{"compound": "orthorhombic Cs2HfS4", "space_group": "Pbca", "system": "point defect P_S", "method": "the study of a defect (r2SCAN+rVV10, along one configuration coordinate)", "RT width of the acceptor PL band [eV]": 0.39, "total Huang-Rhys (HR) factor of the defect centre": 15.8}
{"compound": "rhombohedral magnesium cyanamide", "space_group": "R-3m", "system": "point defect B_C", "method": "the study of a defect (r2SCAN+rVV10, along one configuration coordinate)", "RT width of the acceptor PL band [eV]": 0.59, "total Huang-Rhys (HR) factor of the defect centre": 12.6}
{"compound": "AlPoI", "space_group": "Pnma", "system": "Be on Al's site", "method": "r2SCAN+rVV10", "RT width of the acceptor PL band [eV]": 0.35}
{"compound": "monoclinic Zn2Ga2S5", "space_group": "C2", "system": "point defect P_S", "method": "the study of a defect (r2SCAN, along one configuration coordinate)", "RT width of the acceptor PL band [eV]": 0.43, "total Huang-Rhys (HR) factor of the defect centre": 23.3}